clean (111) facet of Cu, reaction [C6H5O]* + HfCl4 → Cl* + [C6H5O]HfCl3 at a full inhibitor layer of phenol (bound by phenol → C6H5O* + ½ H2; 4.7 per nm²), supercell area 1.48 nm², p_gas = 10 Pa
functional: transition-state theory on r2SCAN+rVV10
remark: not checked against measurements; with estimated vibrations
Ea for desorption of the gaseous product (Arrhenius, 250 °C): 0.77 eV
log₁₀ of the Arrhenius prefactor for desorption of the gaseous reaction product, in s⁻¹, at 250 °C: 18.4
base-10 logarithm of the product desorption rate constant in s⁻¹ at 250 °C: 10.9